DFT results

[HSE06 (relaxed in HSE06) + transition-state theory with r²SCAN prefactors] H interstitial in amorphous In-Ga-Zn-O (In:Ga:Zn = 1:3:6) (remark: a learned potential made the glass; the activation energy is too high, to judge by measurements): standard deviation over samples of E_a for defect diffusion, charge state +1, T from 100 to 400 °C = 0.12 eV
[HSE06 (relaxed in HSE06) + transition-state theory with r²SCAN prefactors] interstitial H in a-InGaZnO4 cooled at a rate of 3 K ps⁻¹ (remark: a learned potential made the glass; the activation energy is too high, to judge by measurements): standard deviation over samples of E_a for defect diffusion, charge state +1, T from 100 to 400 °C = 0.19 eV